We ran TPSS on RbKAu2C4 (P-4m2) and found that its directionally averaged hole effective mass (harmonic mean) is 0.763 m0 and its mixing energy relative to KAuC2 and RbAuC2 in the P42/mmc structure is -0.747 meV atom⁻¹.

When As7 Ge4 N1 (R3, #146) is calculated with r2SCAN meta-GGA, the cell volume per atom is 19.3 Å^3/atom.

When Ga2InNSb2 (Imm2) is calculated with DFT-LDA, the lowest zone-centre optic mode frequency (negative when imaginary) is 53.51 cm⁻¹.

When the platinum zinc silicide PtZnSi (P4/nmm, #129) is calculated with r2SCAN meta-GGA, the formation energy is -0.49 eV atom⁻¹.